First-principles data

Within DFT (PBEsol), delafossite YCuO$_2$ [R$\bar{3}$m, no. 166] (-1% (11$\bar{2}$0) biaxial strain) is found to have an elastic strain energy of 2.491 meV atom⁻¹ and a ⟨σ$_∥$⟩ (tension positive) of -2.668 GPa. the Ti-Ag compound Ti$_3$Ag [Pm$\bar{3}$n, no. 223] was studied in DFT (PBEsol), where its D(E) averaged from about 0.4 eV below to about 0.4 eV above E$_F$ equals 1.244 states/eV per atom and its highest Γ-point phonon frequency of the simulation cell equals 300.4 cm-1. Ga4Te3Se [Pm] (+1.5% shear strain between [100] and [010]) was studied in r²SCAN+D3(BJ), where its average nearest-neighbor distance equals 2.515 angstrom, its shortest Ga–neighbor distance in the first coordination shell equals 2.425 angstrom and its longest Ga–neighbour distance in the first coordination sphere equals 2.683 angstrom. Within DFT (PBEsol), TiV5C3 [R3] is found to have a frequency of the lowest Γ-point optical mode (negative values denote imaginary frequencies) of 207.6 cm-1.